First-principles data

## S at the Σ3 symmetric tilt boundary with (111) boundary plane and [11̄0] tilt axis in fcc Cu, 1 solute atom per 0.66 nm²
RPBE results
remark: the same calculation in r2SCAN missed its lab check
min E_seg vs. substitutional solute in bulk Cu (E_seg < 0: segregation favored): -0.01 eV